ordered Ba$_{0.5}$Sr$_{0.5}$RuO$_{3}$ [#38] / DFT (r2SCAN) (remark: doubtful) / density of states at the Fermi level: 0.416 states/eV per atom / spin polarisation near the Fermi level: -3.56 % / largest spin moment on one atom: 0.930 μB
Ag$_{5}$In$_{4}$Sn [#8], under biaxial strain of -2% in the (010) plane / PET-MAD-S 1.6 (machine-learned potential) / energy relative to the unstrained cell: 3.018 meV/atom / mean in-plane stress, positive in tension: -1.107 GPa
palladium thiophosphate (Pd$_{3}$P$_{2}$S$_{8}$) [#164], under biaxial strain of -1.5% in the (0001) plane / PBE+D3(BJ) / strain normal to the (0001) plane: 1.122 %
MgMnOS [Cm] / DFT (PBEsol) / largest spin moment on one atom: 4.033 μB
Ba2SnTiO6 [P4mm] / DFT (LDA) (remark: doubtful) / hole mass (harmonic mean over directions): 1.085 m_e
Ba$_{2}$Zr$_{2}$Ge$_{3}$O$_{12}$ [#148] / PET-OMat-S (machine-learned potential) / bulk modulus: 106 GPa
TiIrSi$_{2}$ [#26] / DFT (LDA) / volume: 13.7 Å³/atom
LuBiAl$_{2}$O$_{6}$ [#123] / DFT (LDA) / mean electron effective mass: 0.33 m_e